Simulation summary

Formula  Case  Functional  Remark  Quadrupole coupling C_Q of ¹⁷O [MHz]
amorphous InGaZnO4 of low density (5.24 g/cm³)  O atom (bonded to 3 In and 1 Zn; 3.21 Å from the defect) at an O vacancy holding two H (charge +2; as one H on metal and a hydroxyl; the missing O was bonded to 2 In and 1 Ga; nearest metals Ga at 1.8 Å, In at 2.3 Å, In at 2.4 Å, Ga at 3.2 Å and In at 3.4 Å)  LAK on r2SCAN geometries  such values missed their lab check; a learned potential made the glass; the sign means little, as η is near 1  -2.11